Crystal; Symmetry; Case; Functional; Average outward displacement of the defect's nearest neighbors [Å]; Maximum atomic displacement in the host lattice [Å]
NaCl-type sodium hydride; -; neutral hydrogen vacancy defect, supercell of 32 atoms; DFT (PBEsol); 0.056; 0.056
W2Mo2Se7Te; Pm, #6; neutral antisite molybdenum on the selenium sublattice (site 2 of 7), supercell of 24 atoms; rev-vdW-DF2; -0.045; 0.125
Li2VO2; C2/m, #12; neutral vanadium vacancy defect, supercell of 30 atoms; DFT (PBEsol); 0.062; 1.407
MgScGaO4; Imma, #74; neutral magnesium vacancy defect, supercell of 28 atoms; DFT (r2SCAN); 0.164; 0.202
Sn3SiC4; P-43m, #215; neutral silicon vacancy defect, supercell of 32 atoms; DFT (PBEsol); 0.403; 0.403
InGaAl4P4As2; C2; neutral Al vacancy (site 4 of 4), 48-atom cell; DFT (PBEsol); -0.282; 0.444
MgZn2Te3; Imm2, #44; neutral magnesium vacancy defect, supercell of 30 atoms; DFT (r2SCAN); -0.184; 0.267
Ir2NiSi6; C2/m, #12; neutral antisite nickel on the silicon sublattice (next to 2 Ir, 2 Ni and 6 Si), supercell of 36 atoms; DFT (PBEsol); -0.013; 0.101
MoWS2Se2; P3m1, #156; neutral selenium vacancy defect (site 4 of 4), supercell of 36 atoms; r2SCAN+D3(BJ); -0.032; 0.046
InGaAl2O6; Cm, #8; neutral aluminum vacancy defect (6-fold site), supercell of 30 atoms; DFT (PBEsol); 0.311; 0.479
oldhamite (calcium sulfide); -; neutral calcium vacancy defect, supercell of 32 atoms; DFT (PBEsol); 0.075; 0.075
TiNbMoSi6; P2; neutral Mo-on-Ti antisite, 36-atom cell; DFT (PBEsol); 0.001; 0.031
Bi13O20; I23, #197; neutral bismuth vacancy defect (4-fold site), supercell of 33 atoms; DFT (r2SCAN); 0.802; 0.802
BaSr2Ti3O9; Cmmm, #65; neutral oxygen vacancy defect (site 2 of 4), supercell of 30 atoms; DFT (PBE); 0.072; 0.116
Se5S; C2, #5; neutral antisite selenium on the sulfur sublattice, supercell of 36 atoms; PBE+D3(BJ); 0.058; 0.069
Sb6Se4Te5; P1; neutral Se-on-Te antisite (site 5 of 5), 30-atom cell; PBE+D3(BJ); -0.086; 0.116